DFT results

tetragonal InNi$_9$Sn$_2$ in P4/mmm, neutral Sn-site vacancy, 48-atom cell, from the pure elements by PBEsol → defect formation enthalpy ΔH$_f$ 3.7 eV
ScCuZrSe4 in Imma, neutral Se vacancy (next to 1 Cu, 2 Sc and 1 Zr), 28-atom cell, from the pure elements by r²SCAN+D3(BJ) (remark: doubtful: it includes the strain energy of another functional's geometry) → defect formation enthalpy ΔH$_f$ 3.9 eV
tetragonal Cl$_6$Cs$_2$CuMn in I4/mmm, neutral Cl-site vacancy (next to 1 Mn), 30-atom cell, from the pure elements by r²SCAN+rVV10 (remark: doubtful) → defect formation enthalpy ΔH$_f$ 1.8 eV
TiS3, neutral Ti-on-S antisite (4-fold site) in a sheet, 32-atom cell, Ti-rich by SevenNet-0 (machine-learned potential) → defect formation enthalpy ΔH$_f$ -0.5 eV